Simulation summary

Within r²SCAN, monoclinic AgAuGeO2 (C2/c) (fixed AgAuSnO2 cell) (remark: doubtful) is found to have an effective mass of electrons of 1.46 m0.
Within SOGGA, tetragonal lanthanum orthovanadate (I41/amd) is found to have an effective mass of electrons of 1.18 m0.